First-principles data

When rhombohedral Ta6Zr (R-3) is calculated with GGA-PBEsol, the density of states within about 0.4 eV of the Fermi level is 1.370 states/eV per atom.